crystal, space group, case, theory, remark, result
theta-alumina, -, "magnesium-for-aluminum substitution adjacent to a magnesium-for-aluminum substitution, charge +1, spin 3/2, on the Al site with 4 O at a mean 1.77 Å and the Al site with 6 O at a mean 1.93 Å, about C1 symmetry, nucleus: Al with 6 O at 1.88 to 1.93 Å, 1.88 Å from the atom with the most spin", HSE06, -, quadrupole coupling eQVzz/h of ²⁷Al 2.06 MHz; field-gradient asymmetry η 0.48; net spin on the atom (in its Voronoi cell) -0.006 electrons; net s spin on the atom (in its PAW sphere) -0.002 electrons; net p spin on the atom (in its PAW sphere) -0.005 electrons; net d spin on the atom (in its PAW sphere) -0.002 electrons
"As dangling bond backed by one each of As, Ga and In, with a SH group added, near the interface of Al2O3 on As-terminated In0.5Ga0.5As(001)", -, "1.3 Å into the In0.5Ga0.5As from interface 2, the lower As-terminated (001) face of In0.5Ga0.5As against Al2O3", TASK, one site in one model; a metastable level in HSE06; a lower structure may be missing; the passivant doesn't stay bonded at the defect; the defect moves or rebonds away from this site; its depth differs with its charge; the same calculation in HSE06 missed its lab check, transition level above valence band of In0.5Ga0.5As (-1/-2) 0.38 eV
"initially bare diamond(100), with symmetric dimers (2×1), after adsorbing 4.0 HCl per nm²", -, "reaction HCl(g) → HCl(surface, split or whole), 1.01 nm² cell", rev-vdW-DF2//r²SCAN+rVV10, r2SCAN+rVV10 missed its lab check on metals; r2SCAN+rVV10's magnetism here may be an artefact, mean reaction energy (from zero up to this coverage) -3.30 eV; mean reaction energy (from 1.0 per nm² up to this coverage) -3.31 eV
"Ti-doped InGaZnO4 (R3m, 4% of Zn sites, 4.9×10²⁰ cm⁻³)", -, "crystal with Ga and Zn in separate layers, periodic array of neutral dopants, at the undoped r2SCAN lattice, no spin-orbit coupling", r2SCAN, not checked against measurements, calculated band gap of the undoped host 1.749 eV
reaction Al(Cp)* → Al* + (Cp)* on Al/Cu-terminated η2-CuAl(001) (axes b < c < a), -, -, harmonic transition-state theory on optB88-vdW//rev-vdW-DF2, "the same calculation in rev-vdW-DF2 missed its lab check on barriers; only an estimate, as no saddle converged", "log10 of the forward rate constant in s⁻¹ (200 °C) 11.7; log10 of the forward rate constant in s⁻¹ (300 °C) 11.7; log10 of the forward rate constant in s⁻¹ (400 °C) 11.7; log10 of the backward rate constant in s⁻¹ (300 °C, per site at unit coverages) 7.7; log10 of the reaction probability per collision from the gas (300 °C) 0.0"
otherwise clean GaAs(001)-β2(2×4), -, "reaction C2H5* + H* → C2H6(g) (recombinative desorption) at a threefold atom at the trench's edge and the dimer atom that it bears (Ga-C2H5 and As-H), 2.55 nm² cell", transition-state theory on rev-vdW-DF2//r²SCAN+rVV10, r2SCAN+rVV10 missed its lab check on barriers; a higher saddle may lie on the way; the surface rearranged as it relaxed, log10 of the rate constant of crossing the barrier in s⁻¹ (400 °C) 1.8; log10 of the rate constant of crossing the barrier in s⁻¹ (550 °C) 3.8; log10 of the rate constant of crossing the barrier in s⁻¹ (700 °C) 5.3
rhombohedral bismuth selenide, No. 166, "platinum-for-bismuth substitution, with the pure elements as reservoirs", rev-vdW-DF2 with HSE06 band edges, not checked against measurements, formation energy with Fermi level in mid gap 1.01 eV; most stable charge with Fermi level in mid gap 1 e
Mo(110) (clean surface), -, "C atom (bonded to 2 H, O and C; one of 4 alike) of intact adsorbed Hf(OEt)4, coverage 0.65 per nm²", r²SCAN ΔSCF on r²SCAN+rVV10 geometries, "its lab check passed, but had no case like this", "core-level C 1s binding energy (from the Fermi level, calibrated to one measured line) 286.13 eV"
an O vacancy in amorphous In-Ga-Zn oxide (In:Ga:Zn = 10:1:1), -, 177-atom sample no. 1, HSE06 + transition-state theory with r²SCAN prefactors, a learned potential made the glass; not checked against measurements; a lower path may be missing, "activation energy of the defect's diffusivity (charge +2, 100 to 400 °C) 1.78 eV; log10 of the diffusivity's Arrhenius prefactor in cm²/s (charge +2, 100 to 400 °C) -0.1"
"Si dangling bond bonded to two Si atoms and one Ge atom near the interface of a HfO2/SiO2 gate stack on strained Si0.75Ge0.25(001), Si0.75Ge0.25 at the in-plane lattice constant of Si", -, "0.4 Å into the Si0.75Ge0.25 from interface 1, the upper (001) face of Si0.75Ge0.25 against SiO2, total charge 0, reaction: Si-H + H2O → Si-OH + H2", r²SCAN + transition-state theory with a kT/h prefactor, "one path at one site in one model; more than one step, with one saddle converged; the products have a lower arrangement; not checked against measurements", log10 of the zero-point-corrected reverse rate per second (at 125 °C) -5.2; log10 of the zero-point-corrected reverse rate per second (at 400 °C) 2.4
gas-phase ligand exchange Ru(dmpd)2 + AlCl3 → Ru(dmpd)Cl + Al(dmpd)Cl2, -, "dmpd: 2,4-dimethylpentadienyl", transition-state theory with Eckart tunneling on ωB97M-V//ωB97X-D3(BJ), "not checked against measurements; in ωB97M-V at 300 °C it's limited by the products' separation, so only an upper bound; overstated, as the saddle lies below the reactants", "log10 of the rate constant in cm³ molecule⁻¹ s⁻¹ (100 °C, high-pressure limit) -26.4; log10 of the rate constant in cm³ molecule⁻¹ s⁻¹ (200 °C, high-pressure limit) -22.4; log10 of the rate constant in cm³ molecule⁻¹ s⁻¹ (300 °C, high-pressure limit) -19.7; log10 of the rate constant in cm³ molecule⁻¹ s⁻¹ (400 °C, high-pressure limit) -17.9"
zinc-blende boron nitride, -, "carbon-for-boron substitution adjacent to a sulfur-for-nitrogen substitution, charge +1, spin 1/2, about C3v symmetry", PBEsol on HSE06 geometries, -, net spin on all the B atoms 0.26 electrons; net spin on all the C atoms 0.41 electrons; net spin on all the N atoms 0.16 electrons; net spin on all the S atoms 0.17 electrons
a-In–Ga–Zn–O with cation ratio In:Ga:Zn = 1:1:2, -, "Zn atom (bonded to 4 O; 3.38 Å from the defect) at an O vacancy holding two H (charge +2; as one H on metal and a hydroxyl; the missing O was bonded to 1 Ga and 2 Zn; nearest metals Ga at 1.9 Å, Zn at 2.0 Å, Zn at 2.5 Å, Ga at 3.3 Å and Zn at 3.4 Å)", r2SCAN, "not checked against measurements; a learned potential made the glass; without the cell's charged background, about 0.2 eV higher per unit of positive charge; with the core hole its sign may differ", initial-state Zn 1s binding-energy shift (relative to its element's mean in the defect-free film) 0.04 eV; initial-state Zn 1s binding-energy shift (relative to the same atom without the defect) 0.08 eV
CCHCHCHCCHCHC* dissociation to CCHCHCCCHCHC* + H* at the (111) surface of platinum, -, -, rev-vdW-DF2, -, C-H distance in the transition state (breaking bond) 1.50 Å; magnitude of the transition state's imaginary frequency (rigid slab) 958 cm-1; net Bader charge on the adsorbate in the transition state -0.24 e; zero-point correction to the forward barrier -0.17 eV
amorphous In-Zn oxide (In:Zn = 1:1), -, "O atom (bonded to 1 In and 3 Zn; 2.77 Å from the defect) at interstitial H (charge -1; as H on metal; nearest metals In at 1.8 Å, In at 1.9 Å, Zn at 2.9 Å, Zn at 3.0 Å and Zn at 3.2 Å)", r2SCAN, "not checked against measurements; a learned potential made the glass; usually not the lowest form at this charge; without the cell's charged background, about 0.2 eV higher per unit of positive charge; with the core hole its sign may differ", initial-state O 1s binding-energy shift (relative to its element's mean in the defect-free film) -0.10 eV; initial-state O 1s binding-energy shift (relative to the same atom without the defect) -0.24 eV
(10-14) surface of MnCl2, -, "reaction Mn(NH2)* + Cl* → Mn vacancy + MnCl(NH2)(g) at a top Mn atom (originally bonded to 5 Cl), 1.58 nm² cell", HSE06-D3(BJ)//r²SCAN+rVV10, not checked against measurements, desorption energy of the etch product 3.36 eV
(101) surface of α-cristobalite SiO2 with 4.9 fluorine atoms per square nanometer, -, "etch step (*O)2SiF2 + CF3(g) → (*O)SiF2• + *OCF3 (CF3• breaking the Si-O back bond, from the O side; once the site has reacted with 1 HF), 1.63 nm² cell", r²SCAN+rVV10, other bonds change too, "change in the cell's outward dipole (at the transition state, from the surface before the step) 0.25 e Å"
the gas-phase ligand exchange Rh(Me-amd)(CO)2 + SiH3N(CH3)2 → Rh(N(CH3)2)(CO)2 + SiH3N(C(CH3)(NCH3))(CH3), -, "Me-amd: N,N'-dimethylacetamidinate", transition-state theory with Eckart tunneling on PBE0-D3(BJ)//ωB97X-D3(BJ), "not checked against measurements; in ωB97M-V at 300 °C it's limited by the products' separation, so only an upper bound", "log10 of the rate constant in cm³ molecule⁻¹ s⁻¹ (100 °C, high-pressure limit) -24.2; log10 of the rate constant in cm³ molecule⁻¹ s⁻¹ (200 °C, high-pressure limit) -21.0; log10 of the rate constant in cm³ molecule⁻¹ s⁻¹ (300 °C, high-pressure limit) -19.2; log10 of the rate constant in cm³ molecule⁻¹ s⁻¹ (400 °C, high-pressure limit) -18.5"
"Sr-doped m-Hf0.5Zr0.5O2 (P21/c), 3.12 cat% Sr, with 1.56% compensating O vacancies", -, "clamped to the polar phase's (001) plane at 0% biaxial strain, in its own lowest orientation, one quasi-random Zr16Hf15SrO63 cell", r2SCAN, not checked against measurements, energy relative to the polar Pca21 film -34.1 meV per formula unit
Mg-Hf co-doped wurtzite AlN with 16.7% Mg and 16.7% Hf on the cation sites, -, "(0001) film at +2% biaxial strain, one quasi-random Al32Mg8Hf8N48 cell, uniform polarization reversal through the layered hexagonal structure", r²SCAN+rVV10, -, mean travel of the anions relative to the cations 0.974 Å; effective charge of an anion over its travel -3.06 e
hydrolysis of the Si-O bond of a SiH(CH3)2-OSiH3 model cluster (silylated oxide or low-k film) under acidic attack by H3O⁺ in aqueous solution, -, "3 further explicit waters, etchant at 1 mol/L, associative path", LC-ωPBE-D3(BJ)/SMD//B3LYP-D4, "this method missed its lab check; probably too high, as the hydronium must stay beside the bond", "Gibbs energy barrier at 25 °C (largest rise from the reactants or any minimum reached first) 87.3 kJ/mol; log10 of the Eyring rate per bond in s⁻¹ (25 °C, 1 mol/L of etchant) -2.5"
wurtzite gallium nitride, No. 186, "calcium-for-gallium substitution adjacent to a manganese-for-gallium substitution, net spin 2 μB at charge +1 and 3 μB at charge 0", DD-r²SCAN, such values missed their lab check, emission width at 0 K (electron capture at charge +1) 0.51 eV
amorphous GaZnO_x (Ga/Zn = 1/1), -, "O atom (bonded to 1 Ga and 2 Zn; 2.92 Å from the defect) at interstitial H (charge +1; as a hydroxyl; nearest metals Zn at 2.4 Å, Zn at 2.5 Å, Zn at 2.5 Å, Ga at 3.0 Å and Zn at 3.0 Å)", LAK on r²SCAN geometries, such values missed their lab check; a learned potential made the glass, quadrupole coupling C_Q of ¹⁷O 4.49 MHz
C-type scandium oxide, -, "nitrogen-for-oxygen substitution, net spin 1 μB at charge 0 and 0 μB at charge -1", DD-r²SCAN, "such barriers missed their lab check, and real ones can be far lower", classical capture barrier from the configuration-coordinate curves (electron capture at charge 0) 1.47 eV; Marcus capture barrier (electron capture at charge 0) 1.47 eV; classical capture barrier from the configuration-coordinate curves (hole capture at charge -1) 0.71 eV; Marcus capture barrier (hole capture at charge -1) 0.55 eV
a 6-atom Re cluster on Ta(110), -, "lowest form found, unreacted with the surface", r²SCAN+rVV10, this method missed its lab check, binding energy per atom against isolated adatoms (positive if bound) 0.29 eV; energy to detach one atom as an isolated adatom 0.72 eV; energy per atom relative to the bulk metal 0.67 eV; binding energy per atom against free atoms (positive if bound) 7.29 eV; energy to split into adsorbed clusters of 4 and 2 atoms 1.27 eV; energy to split into adsorbed clusters of 3 and 3 atoms 1.39 eV
unmodified palladium (111), -, "ordered monolayer of the amine C10H6F17N (R-NH2 → RNH2*, R = 1H,1H,2H,2H-perfluorodecyl)", r²SCAN+rVV10 on rev-vdW-DF2 geometries, "not checked against measurements; r2SCAN+rVV10's magnetism here may be an artefact; a small difference, which magnifies errors", "reaction energy per added molecule (on going from 2.54 to 3.05 per nm², negative if favourable) -1.7 eV; reaction energy per added molecule (on going from 3.05 to 3.81 per nm², negative if favourable) -1.8 eV"
monoclinic hafnium oxide, No. 14, "carbon-for-oxygen substitution adjacent to a missing oxygen atom, on the O site with 4 Hf neighbours at a mean 2.20 Å and the O site with 3 Hf neighbours at a mean 2.08 Å, net spin 1 μB at charge +1 and 0 μB at charge 0", r2SCAN, one charge is never the lowest (negative U); the host also self-traps holes; such values missed their lab check, emission width at 0 K (hole capture at charge 0) 0.46 eV
amorphous InGaO_x (In/Ga = 2/1), -, "O atom (bonded to 1 In and 2 Ga at 1.83 to 2.15 Å) (the lower in coupling of 2 such), defect-free, quenched sample 7", r²SCAN with semicore states, such values missed their lab check; a learned potential made the glass, quadrupole coupling C_Q of ¹⁷O -3.60 MHz
wurtzite aluminum nitride, -, "vanadium-for-aluminum substitution, charge 0, spin 1, about C3v symmetry, nucleus: Al with 4 N at 1.88 to 1.90 Å, 3.13 Å from the atom with the most spin, mean of 6 alike", r²SCAN on HSE06 geometries, -, quadrupole coupling eQVzz/h of ²⁷Al 1.71 MHz; net spin on the atom (in its Voronoi cell) 0.006 electrons
"fluorinated hexagonal La2O3(0001), with 15.0 F per nm²", -, "band of the La-F stretch of F bonded to three La (mixed with the symmetric La-F stretch of F bonded to two La; antisymmetric La-F stretch of F bonded to three La; one mode per cell), 1.2 nm² cell", r²SCAN+rVV10, one of several forms of this termination, mean length of the stretching bonds 2.416 Å; Cartesian force constant between the bond's two atoms (along the bond) 3.4 eV/Å²
V_N near the Al2O3/Al0.25Ga0.75N(0001) interface, -, "1.5 Å into the Al0.25Ga0.75N from interface 1, the Ga face, (0001), of Al0.25Ga0.75N against Al2O3", r2SCAN, one site in one model; shallow levels aren't counted; the defect moves or rebonds away from this site; a lower state of another sort isn't counted, stable charge with the Fermi level at the VBM of Al0.25Ga0.75N 3 e; stable charge with the Fermi level at the CBM of Al0.25Ga0.75N 1 e
bilayer of BiTeI (I-Bi-Te from the bottom) on BiTeI (Te-Bi-I from the bottom) sliding from AbC AcB to AbC BaC stacking, -, "sites lettered from the bottom, anions in capitals", LDA, not checked against measurements, 2D elastic constant C11 of one layer 29.6 N/m; 2D elastic constant C12 of one layer 8.6 N/m